Computed values

the reaction Ni(tmeda)Cl2* + AlH(CH3)2* → Ni(tmeda)Cl* + AlH(CH3)2Cl* on Al-terminated NiAl(100), tmeda: tetramethylethylenediamine
functional: harmonic transition-state theory on r2SCAN+rVV10//rev-vdW-DF2
remark: the same calculation in rev-vdW-DF2 missed its lab check on barriers; the barrier may be far too high, as the path may not begin at the reactant's lowest pose; only an estimate, as no saddle converged
log10 of the site-normalized forward rate constant in s⁻¹ at unit coverages, 200 °C: 8.4
log10 of the site-normalized forward rate constant in s⁻¹ at unit coverages, 300 °C: 9.1
log10 of the site-normalized forward rate constant in s⁻¹ at unit coverages, 400 °C: 9.5

perovskite CaTiO3 with 4 K for Ca and 4 Nb for Ti in 8 formula units, one quasi-random cell, stress-free, space group P1
functional: r2SCAN+rVV10
remark: not checked against measurements
CN_eff(K): 10.7
maximum deviation of potassium from its ideal crystallographic position: 0.12 Å
mean distance between titanium and its coordinating neighbours: 1.944 Å
length of the shortest bond to any titanium atom: 1.795 Å
CN_eff(Ti): 5.4
maximum deviation of titanium from its ideal crystallographic position: 0.21 Å

wurtzite AlN (#186), Hg replacing Al, 0 charge state, S = 1/2, near-C3v symmetry
functional: PBEsol on HSE06 geometries
total spin population on the Al atoms: 0.03 electrons
total spin population on the Hg atoms: 0.11 electrons
total spin population on the N atoms: 0.86 electrons

In-Ga-O in the amorphous phase (In:Ga at. ratio 3:1), In atom (bonded to 6 O at 2.09 to 2.37 Å), pristine, quenched model 6
functional: LAK on r2SCAN geometries
remark: such values missed their lab check, which had only other elements; a learned potential made the glass
QCC C_Q for In-115: 110 MHz

hydroxylated (101) face of α-cristobalite SiO₂ with 4.9 OH nm⁻² present as single silanols, band of the torsion of OH bonded to Si (one mode per cell) at the reacting site before the step Hf-O-H* + InMe3 → Hf-O-InMe2* + CH4 (earlier: HfCl4 binds at O-H and loses Cl as HCl, then H2O replaces the grafted group's Cl with OH, releasing HCl (three times)), supercell cross-section 1.6 nm²
functional: r2SCAN+rVV10
weight of the assigned motion in the band: 76 %

beta-Ga2O3 (C2/m), C on O's site next to interstitial H, on the O site with 3 Ga neighbours at a mean 1.91 Å, net spin 1 μB at charge +2 and 0 μB at charge +1, in a metastable form at charge +1
functional: HISS
remark: it has rearranged away from the named sites; one charge is never the lowest (negative U); this method missed its lab check
(+1/+2) CTL above the VBM: 2.65 eV
(+1/+2) CTL below the CBM: 2.74 eV

OH-terminated m-HfO₂(001) (7.6 bridging OH nm⁻²), C atom (bonded to O and 2 C, and to O of the surface) of intact adsorbed hexafluoroacetylacetone (enol), coverage 0.95 × 10¹⁴ cm⁻²
functional: r2SCAN ΔSCF on r2SCAN+rVV10 geometries
remark: its lab check passed, but had no case like this; at best metastable, as a reacted form is lower
BE(C 1s) relative to E_vac of the surface prior to adsorption (single-line experimental calibration): 294.11 eV

O-vacancy defect near the interface of an amorphous HfO₂ film on amorphous SiO₂ (model #2), 0.6 Å into the amorphous SiO2 from interface 1, total charge 0, reaction: the O vacancy + H2 → 2 H on its cations
functional: r2SCAN + harmonic transition-state theory
remark: one path at one site in one model; the bonds that change differ from those named; only H's modes are counted; no tunnelling; not checked against measurements
H/D KIE for the forward step at 125 °C: 1.4
H/D KIE for the forward step at 400 °C: 1.5
deuterium kinetic isotope effect (kH/kD) for the backward reaction at 125 °C: 1.9
deuterium kinetic isotope effect (kH/kD) for the backward reaction at 400 °C: 1.5

reaction Hf(N(CH3)2)3Cp(NH)* → Hf(HN(CH3)2)(N(CH3)2)2CpN* on Hf/N-terminated HfN(100)
functional: rev-vdW-DF2
remark: this method missed its lab check
activation energy from the adsorbed reactant: 2.80 eV

GaN(0001) at θ(Cl) = 0.75 ML with respect to top-layer Ga, reaction Ga* + Cl* + HNMe2(g) → Ga(NMe2)* + HCl(g) at a top Ga atom (originally bonded to 3 N and 2 Cl), 1.05 nm^2 surface supercell
functional: r2SCAN+rVV10
remark: not checked against measurements; the polar slab has an unscreened field
reaction energy of the ligand's uptake: 1.24 eV

amorphous phase of In-Ga-Zn-O with 2:3:1 cation stoichiometry, In atom (with a share of the trapped electrons; neighbours O at 2.14, 2.15 and 2.17 Å; nearest metal Ga at 2.69 Å; 1.69 Å from the defect) at an O vacancy (charge 0; the missing O was bonded to 1 In and 2 Ga; nearest metals Ga at 1.6 Å, In at 1.7 Å, Ga at 2.8 Å, Ga at 3.2 Å and Ga at 3.6 Å)
functional: HSE06 on r2SCAN geometries
remark: such values missed their lab check, which had only other elements; a learned potential made the glass; includes a lasting rearrangement of the glass
QCC C_Q for In-115: -357 MHz
quadrupolar asymmetry parameter ηQ: 0.21

oxygen vacancy near the a-ZrO₂/a-SiO₂ interface, depth 2.0 Å in a-ZrO₂ from interface 2, site with 3 Zr bonds, Fermi level at the a-ZrO₂ valence-band maximum, referenced to O₂ molecules
functional: hybrid DFT (HSE06)
remark: one site in one model; not checked against measurements
E_f (q = 0): 5.74 eV

In at the Σ13 (431)[-111] symmetric tilt grain boundary in fcc Cu, substituting on the most compressed Cu site, one solute atom per 0.98 nm²
functional: DFT (r2SCAN)
remark: this method missed its lab check
segregation energy relative to a substitutional site in bulk Cu (negative = favorable segregation): 0.02 eV

S-doped wurtzite ZnO (2.08% anion substitution), fully relaxed Zn₄₈O₄₇S supercell
functional: HSE06 on r2SCAN+rVV10 geometries
remark: this method missed its lab check
theoretical energy band gap (counting any defect levels): 2.46 eV

zinc blende GaAs, Ta replacing Ga, q = +2, without phonon-carrier scattering
functional: PBEsol (partly with r2SCAN force constants) + T-matrix and Boltzmann transport
remark: the same calculation in r2SCAN missed its lab check on dopants that give free carriers; the defect's scattering is probably a little low; from a small supercell, whose images affect the defect strongly
κph (T = 300 K, n_def = 1 × 10¹⁷ cm⁻³): 35.8 W/m·K
kL (300 K, defect conc. 1e18 cm⁻³): 35.1 W/m·K
lattice thermal conductivity κl (300 K, 1e19 defects/cm³): 29.9 W/m·K
lattice thermal conductivity (LTC) with 1 × 10^20 defects/cm^3 at T = 300 K: 17.1 W/m·K
phononic thermal conductivity at 300 K with 1 × 10²¹ defects per cubic centimetre: 6.53 W/m·K

atomic N adsorbed on bare monoclinic ZrO₂(001), coverage of 0.93 × 10¹⁴ cm⁻²
functional: r2SCAN+rVV10
remark: distant slab atoms move, so it may depend on the cell's size; the surface is metastable, as it has a lower form; a bond of the surface opens
Q_Bader(adsorbate), net: -0.50 e
VL shift upon adsorption: 0.14 eV
absolute value of the Hirshfeld magnetic moment on the adsorbate: 0.59 μB